GGA-PBEsol run on Ta4Nb (I4/m) finished: density of states within about 0.4 eV of the Fermi level = 1.331 states/eV per atom
r2SCAN+D3(BJ) run on MgY4Ga3 (P4/mmm), neutral Mg vacancy, 32-atom cell finished: density of states within about 0.4 eV of the Fermi level = 0.532 states/eV per atom
GGA-PBEsol run on trigonal Sr₆RhGa₂ (No. 157), In_Ga center, substitution level 1/6 finished: density of states within about 0.4 eV of the Fermi level = 0.758 states/eV per atom
r²SCAN run on A15 Nb3Ge (Pm-3n), Sc substituting for Ge, 1 in 8 finished: density of states within about 0.4 eV of the Fermi level = 0.950 states/eV per atom
SOGGA run on tetragonal Pt₅AgZn₄ (No. 123) finished: density of states within about 0.4 eV of the Fermi level = 0.280 states/eV per atom
GGA-PBEsol run on La6Ir2CoAu (R3) finished: density of states within about 0.4 eV of the Fermi level = 0.791 states/eV per atom
GGA-PBEsol run on Ba8Pt3S (R-3m), Sr substituting for Ba (next to 2 Pt and 1 S), 12.5% Sr finished: density of states within about 0.4 eV of the Fermi level = 0.706 states/eV per atom
BLYP run on tetragonal BaPd₂PSb (No. 139), neutral V_Ba center, supercell size: 30 atoms finished: density of states within about 0.4 eV of the Fermi level = 0.461 states/eV per atom